Formula	Symmetry	System	Functional	Remark	Result
aqueous cleavage of the Si-Si bond of Si(SiH3)(CH3)(OH)-SiH3 (a cluster model of silicon with carbon) by OH⁻	-	3 further explicit waters, etchant at 1 mol/L, an alternative to the lowest path found, direct path with no adduct	ωB97M-V/SMD//B3LYP-D4	this method missed its lab check	Gibbs energy barrier at 25 °C (largest rise from the reactants or any minimum reached first) 66.0 kJ/mol
Si	-	carbon in an interstitial position, neutral, 1e20 defects/cm³	HSE06 (partly with r2SCAN force constants) + T-matrix and Boltzmann transport	the same calculation in r2SCAN missed its lab check; rough, as its electronic state depends on the k-points; rough, as an atom is too loosely held to be harmonic	lattice thermal conductivity at 200 K 94.8 W/(m K); lattice thermal conductivity at 400 K 55.4 W/(m K); lattice thermal conductivity at 600 K 40.3 W/(m K)
amorphous Al2O3 with 7.2 OH per 100 Å² of surface	-	full inhibitor layer of aniline (bound by aniline + OH* → C6H6N* + H2O), 1.11 nm² cell, 4.5 molecules per nm²	r2SCAN+rVV10	one patch of a glass that a learned potential made; the full layer is unfavourable at 200 °C and 100 Pa; the slab has a lower form	highest occupied level of the slab (relative to vacuum) -4.69 eV; lowest unoccupied level of the slab (relative to vacuum) -2.55 eV
InGaZnO4 in a low-density amorphous state at 5.53 g/cm³	-	Zn atom (bonded to 4 O; to 5 O without the defect; 3.12 Å from the defect) at an O vacancy (charge +2; the missing O was bonded to 2 In and 1 Ga; nearest metals In at 2.5 Å, Ga at 3.0 Å, In at 3.0 Å, Zn at 3.1 Å and In at 3.3 Å)	LAK on r2SCAN geometries	such values missed their lab check; a learned potential made the glass	quadrupole coupling C_Q of ⁶⁷Zn 25.8 MHz
the gas-phase ion-pair formation e⁻ + SbS2 → SbS⁺ + S⁻ + e⁻	-	-	PBE0-D3(BJ)//ωB97X-D3(BJ)	not checked against measurements	thermochemical threshold energy at 0 K 8.30 eV
polar Pca2₁ orthorhombic HfO2	-	(101) film at -1% biaxial strain, single domain, axis 1 the long one and 3 along the polarization as counted from fluorite	GGA-PBEsol	not checked against measurements	elastic constant C11 416 GPa; elastic constant C22 398 GPa; elastic constant C33 393 GPa; elastic constant C23 136 GPa; elastic constant C13 128 GPa; elastic constant C12 170 GPa
gas-phase dissociation GeMe(CF3) → GeMe + CF3	-	-	ωB97M-V//ωB97X-D3(BJ)	not checked against measurements	bond dissociation energy at 0 K 2.86 eV
B-Nb2O5	C2/c	Sn on Nb's site	DD-RSH-CAM	this method missed its lab check	lowest stable charge -1 e
gaseous CuF(vtms)	-	name: fluoro(vinyltrimethylsilane)copper	ωB97M-V//ωB97X-D3(BJ)	not checked against measurements	vertical electron affinity 0.04 eV; adiabatic electron affinity 0.55 eV; anion vertical detachment energy 1.04 eV
gas-phase dissociative ionization e⁻ + GeMe3Cl → GeMe3⁺ + Cl + 2 e⁻	-	-	ωB97M-V//ωB97X-D3(BJ)	not checked against measurements	thermochemical threshold energy at 0 K 10.74 eV
hydroxylated monoclinic ZrO2(-111), with 4.5 bridging OH per nm²	-	Cl atom (in Cl3Hf; bonded to Hf, and to Zr of the surface) of the adsorbed product of the step O-H* + HfCl4 → O-HfCl3* + HCl, coverage 0.75 per nm²	PBEsol ΔSCF on r2SCAN+rVV10 geometries	its lab check passed, but had no case like this; the product may have lower forms	core-level Cl 2p3/2 binding energy (from the vacuum level of the adsorbate-free surface, calibrated to one measured line) 203.01 eV
amorphous Si4O5N2	-	one Ar atom, at one cell's lowest site, centred 2.71 Å from the nearest atom of the undisturbed glass, closest contact Ar to O 2.85 Å	r2SCAN on r2SCAN+rVV10 geometries	not checked against measurements; a learned potential made the glass	solution energy (from the free gas, negative if bound) 0.22 eV
W(CH3C(CH2)(CH3)N)((CH3)3CN) adsorbed on Si-terminated tetragonal WSi2(112)	-	-	rev-vdW-DF2	this method missed its lab check	formation energy (against W(s), CH4(g), NH3(g) and H2(g)) 3.90 eV
bare TaC(100)	-	recoil ejection of C from the surface, kick along the outward normal to the C atom, which has 5 C-Ta bonds to the surface and is outermost, 0.79 nm² cell at 0 K	r2SCAN+rVV10 on r2SCAN geometries	not checked against measurements	frozen-atom removal energy (to take neutral C far away with every atom frozen) 8.96 eV
transfer of Mo2Cl10 from the crystal to the gas phase	-	molecular crystal, space group P-1, 1 formula unit per primitive cell	rev-vdW-DF2	this method missed its lab check on differences between like compounds; the crystal has an imaginary mode; the crystal's electronic state is unsure; this functional's sublimation energies depend on the pseudopotentials	static sublimation energy (no vibrations) 143.1 kJ/mol; sublimation enthalpy at 298 K 138.5 kJ/mol; energy to separate the crystal into unrelaxed molecules 145.7 kJ/mol; energy change of a free molecule on relaxing from its shape in the crystal -2.7 kJ/mol
single gas-phase pair of neutral Rb and Sb atoms	-	lowest electronic state found, relative to the separate atoms	scalar-relativistic r2SCAN	not checked against measurements	interaction energy (1.3 Å apart) 75.42 eV; interaction energy (1.4 Å apart) 52.41 eV; interaction energy (1.5 Å apart) 36.42 eV; interaction energy (1.6 Å apart) 25.32 eV; interaction energy (1.8 Å apart) 12.30 eV; interaction energy (2 Å apart) 6.034 eV
alpha-quartz SiO2	P3221	F on O's site next to a vacancy of Si, charge +1, C1 symmetry, local vibrational mode: the 2nd highest of 2 found about its light atoms, mainly a stretch of Si-F, in a phonon gap	HSE06 at r2SCAN's lattice	its lab check passed, but had no case like this; further local modes may be missing	harmonic wavenumber (72-site cell, one k-point) 968 cm-1
nickel silicide (Ni3Si)	Pm-3m, no. 221	N bound to the Ni vacancy, N next to 5 Ni, including the vacancy's formation, N taken from N2 gas, removed Ni referred to the pure element	r2SCAN meta-GGA	not checked against measurements	solution energy (without zero-point energy) 2.68 eV; solution energy (with zero-point energy) 2.72 eV
hexagonal ReB2	P63/mmc, no. 194	averaged over orientations, single crystal with fully diffuse surfaces	PBEsol + a Boltzmann size-effect model	not checked against measurements; its bulk resistivity comes from a calculation that missed its lab check	thin-film resistivity at 295 K (5 nm thick) 22.4 μΩ cm; thin-film resistivity at 295 K (10 nm thick) 15.9 μΩ cm; thin-film resistivity at 295 K (20 nm thick) 12.3 μΩ cm; thin-film resistivity at 295 K (50 nm thick) 10.1 μΩ cm
an isolated pair of neutral Sb and Tl atoms	-	lowest electronic state found, relative to the separate atoms	scalar-relativistic ωB97M-V	not checked against measurements	interaction energy (0.4 Å apart) 8892.6 eV; interaction energy (0.45 Å apart) 6234.1 eV; interaction energy (0.5 Å apart) 4527.8 eV; interaction energy (0.6 Å apart) 2554.1 eV; interaction energy (0.7 Å apart) 1485.1 eV; interaction energy (0.8 Å apart) 895.1 eV
CHCCHC + O → CCHCC + OH reaction with all species adsorbed on Ir(211)	-	-	rev-vdW-DF2	not checked against measurements	reaction energy (each species adsorbed separately) 0.42 eV
gaseous TiCl4(NH3)⁺	-	doublet, cation of: amminetetrachlorotitanium	ωB97X-D3(BJ)	-	highest Hirshfeld spin population on one Cl atom 0.52; Hirshfeld spin population on the ammine ligand 0.00
wurtzite ZnO doped with 66.7% Mg on the cation sites	-	(0001) film at +1% biaxial strain, one quasi-random Mg32Zn16O48 cell, single domain	r2SCAN meta-GGA	the same calculation in r2SCAN+rVV10 missed its lab check	piezoelectric constant d33,f of a clamped film (along its normal) 13.23 pm/V
nickel silicide (NiSi)	Pnma, no. 62	vacancy-assisted titanium migration, on Ni's site, paired with a vacancy of Ni, axes b < a < c	RPBE on r2SCAN geometries	the same calculation in r2SCAN missed its lab check; an upper bound	activation energy of diffusion at a fixed vacancy concentration 1.73 eV
gas-to-solid reaction forming one MoSi2(s) from MoF5(g) and 13/12 Si3H8(g), with 5/4 SiF4(g) and 13/3 H2(g) as by-products	-	-	RPBE//rev-vdW-DF2	this method missed its lab check, putting depositions too far uphill	electronic reaction energy -6.73 eV; reaction free energy with each gas at 1 bar (200 °C) -8.13 eV; reaction free energy with each gas at 1 bar (300 °C) -8.39 eV; reaction free energy with each gas at 1 bar (400 °C) -8.66 eV
hydroxylated rutile SnO2(110) with 4.7 terminal and 4.7 bridging OH groups per nm²	-	reaction O-Sn(NMe2)3* + H2O → O-Sn(NMe2)2(OH)* + HNMe2 (co-reactant's ligand exchange; following O-H* + Sn(NMe2)4 → O-Sn(NMe2)3* + HNMe2; the grafted Sn is bonded to one O and one OH of the surface), 1.29 nm² cell	HSE06-D3(BJ)//r2SCAN+rVV10	not checked against measurements; sensitive to the slab's thickness	adsorption energy before reaction (negative if bound) -0.75 eV; reaction energy (from the separated reactants to the separated products, at the best site found) -0.51 eV; reaction energy (from the separated reactants to the adsorbed products, before desorption) -0.23 eV
first transition state in the aqueous cleavage of the Si-Si bond of SiH2(OH)-Si(SiH3)2GeH3 (a cluster model of SiGe) by OH⁻	-	3 further explicit waters, etchant at 1 mol/L, associative path; at this point: Si-O forms	ωB97M-V/SMD//B3LYP-D4	-	Si-Si Wiberg bond order (bond to the leaving group) 0.93; intrinsic atomic orbital charge on the central Si 0.90 e; intrinsic atomic orbital charge on the leaving Si -0.17 e; Si-O Wiberg bond order (forming bond) 0.16
uncovered (0001) face of ruthenium	-	C atom (in C12H13Ru; bonded to H and 2 C, and to 2 Ru of the surface; one of 2 alike) of reacted (benzene)(1,3-cyclohexadiene)ruthenium (split into C12H13Ru (on Ru) and H (on Ru)), coverage 0.99 per nm²	r2SCAN on r2SCAN+rVV10 geometries	other products may be lower	Bader charge of C (ground state) -0.19 e; Bader charge of C (with the core hole, counting its charge) -1.16 e; adsorbate's gain of Bader electrons with the core hole (which overstates the charge transfer) 0.89; range of the initial-state C 1s shifts over the like atoms (highest less lowest) 0.10 eV
fluorite-type LuH2	Fm-3m	r2SCAN structure	r2SCAN + Boltzmann transport with a constant mean free path	this method missed its lab check	ordinary weak-field Hall coefficient at 295 K (negative if electron-like) 0.137 ×10⁻¹⁰ m³/C
gas-phase adduct of MoO2I2 with CH3OH preceding protonolysis to MoO2(CH3O)I and HI	-	singlet	PBE0-D3(BJ)//ωB97X-D3(BJ)	not checked against measurements	enthalpy at 298 K relative to the separated reactants -37.5 kJ/mol
GeP3	R-3m, no. 166	r2SCAN structure	HSE06 hybrid DFT	-	mean Fermi velocity 9.28 ×10⁵ m/s
aluminum nitride (AlN)	-	aluminum-site iron, charge +1, 4 unpaired electrons, no free-carrier scattering, 1e20 defects/cm³	HSE06 (partly with r2SCAN force constants) + T-matrix and Boltzmann transport	the same calculation in r2SCAN missed its lab check on dopants that give free carriers; the defect's scattering is probably a little low; leaves out scattering by the defect's spin or reorientation	mean phonon-defect scattering rate from the force-constant change alone (2 THz) 0.71 ns⁻¹; mean phonon-defect scattering rate from the force-constant change alone (3 THz) 3.5 ns⁻¹; mean phonon-defect scattering rate from the force-constant change alone (4 THz) 11 ns⁻¹; mean phonon-defect scattering rate from the force-constant change alone (6 THz) 48 ns⁻¹; mean phonon-defect scattering rate from the force-constant change alone (8 THz) 57 ns⁻¹; mean phonon-defect scattering rate from the force-constant change alone (12 THz) 71 ns⁻¹